First-principles data

(101) face of α-cristobalite SiO<sub>2</sub> carrying 4.9 NH<sub>2</sub> per nm², etch step (*O)SiF3 + Cl2(g) → *OCl + SiClF3(g) (Cl2 breaking the last Si-O back bond; once the site has reacted with 2 HF), 1.63 nm² cell | RPBE//r²SCAN+rVV10 (remark: not checked against measurements; the surface is metastable, as it has a lower form) | reactant adsorption energy (negative if bound): -0.13 eV | ΔE<sub>rxn</sub> with reactants and products at infinite separation: 1.20 eV | E(adsorbed products) − E(separated reactants): 1.51 eV | desorption energy of the gas-phase product: -0.31 eV